Computed values

compound & symmetry & system & theory & density of states within about 0.2 eV of the Fermi level [states/eV per atom] & spin polarisation near the Fermi level [%] & largest spin moment on one atom [μB] \\
\hline
intermetallic MnNi7 & Fm-3m & at 16 GPa & HSEsol & 0.404 & -48.38 & 3.752 \\
intermetallic Mn3CoNi4 & P4/mmm & -1.5% biaxial strain in the (001) plane & r2SCAN & 0.519 & -42.14 & 3.512 \\